With PBE0-D3(BJ)//ωB97X-D3(BJ), we obtain for the gas-phase dissociative electron attachment e⁻ + P(SMe)3 → P(SMe)2 + SMe⁻ (remark: not checked against measurements) a thermochemical threshold at 0 K of 0.89 eV. Calculations on the gas-phase dissociative ionization e⁻ + NbCl4(OiPr) → NbCl4⁺ + OiPr + 2 e⁻ with r2SCAN-D4//ωB97X-D3(BJ) (remark: not checked against measurements) yield a thermochemical threshold at 0 K of 11.02 eV. With ωB97M-V//ωB97X-D3(BJ), we obtain for the gas-phase dissociative electron attachment e⁻ + La(NMe2)2(OH) → La(NMe2)(OH)⁻ + NMe2 (remark: not checked against measurements) a thermochemical threshold at 0 K of 2.79 eV. With ωB97M-V//ωB97X-D3(BJ), we obtain for the gas-phase dissociative electron attachment e⁻ + Zr(NMe2)3(SMe) → Zr(NMe2)3⁻ + SMe (remark: not checked against measurements) a thermochemical threshold at 0 K of 3.77 eV. With r2SCAN-D4//ωB97X-D3(BJ), we obtain for the gas-phase dissociative electron attachment e⁻ + Hf(OMe)3(OSiMe3) → Hf(OMe)3⁻ + OSiMe3 (remark: not checked against measurements) a thermochemical threshold at 0 K of 5.52 eV. Calculations on the gas-phase dissociative electron attachment e⁻ + MnCp(CO)(CNMe) → MnCp(CO)⁻ + CNMe (CNMe: methyl isocyanide) with B2GP-PLYP-D3(BJ)//ωB97X-D3(BJ) (remark: not checked against measurements; a ground state's spin is unsure; spin-contaminated) yield a thermochemical threshold at 0 K of 0.80 eV. Calculations on the gas-phase ion-pair formation e⁻ + CrO2H(NMe2) → CrO2H⁻ + NMe2⁺ (rearranged) + e⁻ with r2SCAN-D4//ωB97X-D3(BJ) (remark: not checked against measurements; the double hybrid and the other functionals disagree) yield a thermochemical threshold at 0 K of 6.65 eV. Calculations on the gas-phase dissociative electron attachment e⁻ + SiF(OMe)3 → Si(OMe)3 + F⁻ with CCSD(T)//ωB97X-D3(BJ) (remark: not checked against measurements) yield a thermochemical threshold at 0 K of 3.77 eV.